Calculations on KTeOF3 (P4_2/n, No. 86) with r2SCAN yield a rms displacement along one axis at 0 K (K) of 0.066 Å, a rms displacement along one axis at 0 K (Te) of 0.039 Å, a rms displacement along one axis at 0 K (O) of 0.062 Å and a rms displacement along one axis at 0 K (F) of 0.076 Å.
Calculations on Zn2Si2AsP3 (C2) with r2SCAN yield a rms displacement along one axis at 0 K (Zn) of 0.046 Å, a rms displacement along one axis at 0 K (Si) of 0.047 Å, a rms displacement along one axis at 0 K (As) of 0.039 Å and a rms displacement along one axis at 0 K (P) of 0.047 Å.
Calculations on NaZnPO4 (sodium zinc phosphate) (P2_1/c, No. 14) with r2SCAN yield a rms displacement along one axis at 0 K (Na) of 0.067 Å, a rms displacement along one axis at 0 K (Zn) of 0.045 Å, a rms displacement along one axis at 0 K (P) of 0.043 Å and a rms displacement along one axis at 0 K (O) of 0.064 Å.
With r2SCAN+U, we obtain for NiGaB2O6 (P-1, No. 2) a rms displacement along one axis at 0 K (Ni) of 0.034 Å, a rms displacement along one axis at 0 K (Ga) of 0.036 Å, a rms displacement along one axis at 0 K (B) of 0.050 Å and a rms displacement along one axis at 0 K (O) of 0.051 Å.
With r2SCAN, we obtain for Ti3SiO (Cmcm, No. 63) a rms displacement along one axis at 0 K (Ti) of 0.039 Å, a rms displacement along one axis at 0 K (Si) of 0.045 Å and a rms displacement along one axis at 0 K (O) of 0.051 Å.
With r2SCAN, we obtain for NbKS2 (P6_3/mmc, No. 194) a rms displacement along one axis at 0 K (K) of 0.057 Å, a rms displacement along one axis at 0 K (Nb) of 0.033 Å and a rms displacement along one axis at 0 K (S) of 0.046 Å.
With r2SCAN, we obtain for AlInZnS4 (I-4, No. 82) a rms displacement along one axis at 0 K (Zn) of 0.049 Å, a rms displacement along one axis at 0 K (In) of 0.041 Å, a rms displacement along one axis at 0 K (Al) of 0.052 Å and a rms displacement along one axis at 0 K (S) of 0.053 Å.
With r2SCAN+U, we obtain for TaMnSr2O6 (P2_1/c, No. 14) a rms displacement along one axis at 0 K (Sr) of 0.041 Å, a rms displacement along one axis at 0 K (Mn) of 0.036 Å, a rms displacement along one axis at 0 K (Ta) of 0.026 Å and a rms displacement along one axis at 0 K (O) of 0.059 Å.
With r2SCAN, we obtain for beta-silver telluride a rms displacement along one axis at 0 K (Ag) of 0.052 Å and a rms displacement along one axis at 0 K (Te) of 0.042 Å.
With r2SCAN+U, we obtain for CrFe3Zn2O8 (R-3m, No. 166) a rms displacement along one axis at 0 K (Zn) of 0.040 Å, a rms displacement along one axis at 0 K (Fe) of 0.039 Å, a rms displacement along one axis at 0 K (Cr) of 0.036 Å and a rms displacement along one axis at 0 K (O) of 0.052 Å.
With r2SCAN, we obtain for LiMgAsO4 (Pnma) a rms displacement along one axis at 0 K (Li) of 0.096 Å, a rms displacement along one axis at 0 K (Mg) of 0.051 Å, a rms displacement along one axis at 0 K (As) of 0.035 Å and a rms displacement along one axis at 0 K (O) of 0.057 Å.
With r2SCAN, we obtain for Cu3(AsO4)2 (copper(II) arsenate) (P-1, No. 2) a rms displacement along one axis at 0 K (Cu) of 0.044 Å, a rms displacement along one axis at 0 K (As) of 0.035 Å and a rms displacement along one axis at 0 K (O) of 0.058 Å.
With r2SCAN+U, we obtain for Fe2BiYO6 (R3, No. 146) a rms displacement along one axis at 0 K (Y) of 0.038 Å, a rms displacement along one axis at 0 K (Bi) of 0.031 Å, a rms displacement along one axis at 0 K (Fe) of 0.039 Å and a rms displacement along one axis at 0 K (O) of 0.057 Å.
Calculations on Sc2Ag2GeO6 (C2/m, No. 12) with r2SCAN yield a rms displacement along one axis at 0 K (Ag) of 0.045 Å, a rms displacement along one axis at 0 K (Sc) of 0.044 Å, a rms displacement along one axis at 0 K (Ge) of 0.035 Å and a rms displacement along one axis at 0 K (O) of 0.053 Å.
With r2SCAN, we obtain for CaBaLi2P2 (P-3m1, No. 164) a rms displacement along one axis at 0 K (Li) of 0.095 Å, a rms displacement along one axis at 0 K (Ba) of 0.042 Å, a rms displacement along one axis at 0 K (Ca) of 0.056 Å and a rms displacement along one axis at 0 K (P) of 0.055 Å.
With r2SCAN+U, we obtain for TiFe2Ba3O9 (P6_3mc, No. 186) a rms displacement along one axis at 0 K (Ba) of 0.035 Å, a rms displacement along one axis at 0 K (Fe) of 0.038 Å, a rms displacement along one axis at 0 K (Ti) of 0.037 Å and a rms displacement along one axis at 0 K (O) of 0.058 Å.